GaN, P at the N position next to the F interstitial, net spin 1 μB at charge 0 and 0 μB at charge -1
functional: DFT (r2SCAN)
remark: one charge is never the lowest (negative U); such barriers missed their lab check, and real ones can be far lower
E_b,n (classical, CC diagram, q = 0 before capture): 0.15 eV

the reaction Pt(CH2CHCH2)2* → Pt(CH2CHCH2)(CH2CHCH)* + H* on Si-terminated PtSi(011) (axes b < a < c) precovered with 3.8 N(CH3)2 per nm², 1.58 nm² cell
functional: rev-vdW-DF2
remark: this method missed its lab check on clean surfaces' barriers
intrinsic activation energy of the surface step, from the adsorbed reactant: 1.45 eV
saddle-point energy with respect to the gaseous reactant: -0.38 eV

gas-phase ligand exchange via proton transfer PtF6 + CH3CH(CH3)OH → Pt(CH3CH(CH3)O)F5 + HF
functional: ωB97X-D3(BJ)
length of the first reactant's platinum–fluorine bond undergoing reaction: 1.82 Å
Mayer bond order (MBO) of the reactive Pt–F bond in the first reactant: 0.93
Hirshfeld partial charge on the Pt atom of the first reactant: 1.05 e
separation between the H and O atoms of the second reactant's reacting bond: 0.96 Å
MBO(H–O) for the reacting bond in the second reactant: 0.98

Al2Ca (Fd-3m), interstitial N next to a vacancy of Al, in a hole beside the vacant site
functional: RPBE + defect scattering theory
remark: not checked against measurements; another form may be the real one; another form has nearly the same energy
specific residual resistivity (dilute limit): 25.7 μΩ cm per at.%